Crystal, Symmetry, Theory, Resultant moment per magnetic site with spin orientations relaxed [μB]
FeMnBiSrO6, R3, r²SCAN+U, 4.00
MoIrO6, R-3, r²SCAN+U, 0.00
MnSc2O5H, P1, r²SCAN+rVV10, 0.00
IrIn6O12, R-3, DFT (r2SCAN), 0.00
BaO6, C2/c, DFT (r2SCAN), 0.67
Mn3AsO8H4, Pnma, r²SCAN+U, 0.00
VGaIn2O6, P-6m2, DFT (r2SCAN), 2.00
IrZnCa2O6, P2_1/c, DFT (r2SCAN), 0.00
PdH2S4O14, P2_1/c, r²SCAN+rVV10, 2.00